With DFT-r2SCAN, we obtain for a Cl substitutional on C in 4H-SiC (at the h site of C, total magnetic moment 0 μ_B for q = +1 and 1 μ_B for q = 0) (remark: the spin is unsure; a lower electronic state was found; from an extrapolated curve; such values missed their lab check) an E(q = 0, Req of q = +1) − E(q = 0, Req of q = 0) of 0.58 eV and a Huang–Rhys factor S for relaxation in charge state 0 from the geometry of charge state +1 of 11.